| Crystal | Space group | Case | expt. | Theory | Surface formation energy [J m-2] |
|---|---|---|---|---|---|
| orthorhombic strontium rhodium arsenide SrRh₅As₂(011) | Immm, No. 71 | a half-occupied layer of Sr termination above Rh | - | r2SCAN meta-GGA | 1.54 |
| tetragonal USbTe(001) | P4/nmm, No. 129 | Te termination above U | - | r2SCAN+rVV10 | 0.54 |
| CuMg2(PO4)2 | P-1 | (001) surface, ending in O over O and Mg | - | r2SCAN meta-GGA | 0.54 |
| rhombohedral scandium titanium nitride ScTiN₂(101̄4) | R3̄m, No. 166 | ScTiN₂ termination above ScTiN₂ | - | r2SCAN meta-GGA | 1.41 |
| tetragonal palladium germanide Pd₂₁Ge₈(100) | I4₁/a, No. 88 | a half-occupied layer of Pd termination above Pd and Pd | - | r2SCAN meta-GGA | 1.48 |
| CaMnTeO6 | P312 | (11-21) surface, ending in half a plane of O over half a plane of CaO2, half a plane of O and MnTe | - | r2SCAN+U | 1.42 |
| monoclinic C₄H₈K₂N₄NiO₁₀(001) | P2₁/c, No. 14 | H (out of H₂ON) termination above HO, a half-occupied layer of O, a half-occupied layer of O, N, K, HON (out of H₂ON) and C | - | r2SCAN+U+rVV10 | 0.46 |
| monoclinic MgGe(PO₄)₂(001) | C2/m, No. 12 | a half-occupied layer of Ge termination above O | - | r2SCAN meta-GGA | 1.09 |
| monoclinic AgBSe₂(010) | C2/c, No. 15 | 2 Se termination above Ag | - | r2SCAN+rVV10 | 0.26 |
| orthorhombic palladium selenide Pd₃Se(112) | Cmcm, No. 63 | Pd termination above Se | - | r2SCAN meta-GGA | 0.84 |
| orthorhombic TeF₄(103) | P2₁2₁2₁, No. 19 | a half-occupied layer of F termination above F (out of TeF₃), a half-occupied layer of Te₂F₂, TeF₂ (out of TeF₃), 2 F, 2 F, a half-occupied layer of F and 2 F | - | r2SCAN+rVV10 | 0.26 |
| PuB6 | Pm-3m | (100) surface, ending in half a plane of Pu over B | - | r2SCAN meta-GGA | 2.54 |
| NaBr·2H2O | P21/c | (001) surface, ending in H over H, O, H (out of BrHO), H, BrO (out of BrHO) and Na | - | r2SCAN+rVV10 | 0.36 |
| rhombohedral CoZrF6 | R-3 | (01-12) surface, ending in half a plane of F over 2 F and CoZr | - | r2SCAN+U | 0.39 |
| rhombohedral Ti₃Ni₄ intermetallic | R3̄, No. 148 | (112̄0) surface, a half-occupied layer of Ni termination above Ti | - | r2SCAN meta-GGA | 2.13 |
| Ca6Se5S | C2/m | (010) surface, ending in Ca2Se2 over Ca2SeS | - | r2SCAN+rVV10 | 1.01 |
| orthorhombic NbPt₂ intermetallic | Immm, No. 71 | (001) surface, Pt termination above Nb | - | r2SCAN meta-GGA | 2.39 |
| hexagonal Zr₅AlSn₃ intermetallic | P6₃/mcm, No. 193 | (0001) surface, a half-occupied layer of Zr₂Al termination above Zr₃Sn₃ | - | r2SCAN meta-GGA | 1.70 |
| orthorhombic Sc₂Zn₃ intermetallic | Cmcm, No. 63 | (021) surface, Zn termination above Sc | - | r2SCAN meta-GGA | 1.67 |
| orthorhombic MnIr₆Al₅ intermetallic | Cmmm, No. 65 | (001) surface, a half-occupied layer of Al termination above 3 Ir | - | r2SCAN meta-GGA | 2.81 |
| rock-salt NbC | Fm-3m | (110) surface, ending in NbC over NbC | NbC (Fm-3m): mean surface energy = 2.35 J/m² | r2SCAN meta-GGA | 3.17 |
| ScMgPd2Ga2 | P-3m1 | (0001) surface, ending in half a plane of Mg over PdGa | - | r2SCAN meta-GGA | 1.08 |
| Mo2N | Pmmn | (001) surface, ending in N over Mo | - | r2SCAN meta-GGA | 2.04 |
| monoclinic tin iridium sulfide SnIrS(001) | P2₁/c, No. 14 | S termination above Sn | - | r2SCAN meta-GGA | 0.85 |
| cubic scandium indium oxide Sc₆In₂O(111) | Fm3̄m, No. 225 | a half-occupied layer of O termination above Sc₃In | - | r2SCAN meta-GGA | 1.10 |
| monoclinic calcium niobium oxide Ca₄Nb₂O₉(101̄) | P2₁/c, No. 14 | O termination above CaO₂ | - | r2SCAN meta-GGA | 1.43 |
| K2MnF6 | Fm-3m | (110) surface, ending in 2 F over K2MnF2 | - | r2SCAN+U | 0.21 |
| tetragonal Sc₄HfAg₃ intermetallic | P4/mmm, No. 123 | (101) surface, a half-occupied layer of Ag termination above Sc and Ag | - | r2SCAN meta-GGA | 1.46 |
| Pr11Ni4In9 | Cmmm | (100) surface, ending in 2 In (out of Ni2In2) over 2 Pr, Pr, 2 Ni (out of Ni2In2) and 2 In | - | r2SCAN meta-GGA | 1.10 |
| orthorhombic cesium zinc fluoride Cs₄Zn₃F₁₀(001) | Cmce, No. 64 | a half-occupied layer of F termination above Zn | - | r2SCAN meta-GGA | 0.35 |
| In2TeS4 | I4/m | (101) surface, ending in S over In, S and Te | - | r2SCAN+rVV10 | 0.49 |
| tetragonal NiPt₈ intermetallic | I4/mmm, No. 139 | (110) surface, 3 Pt termination above NiPt₂ | - | r2SCAN meta-GGA | 1.96 |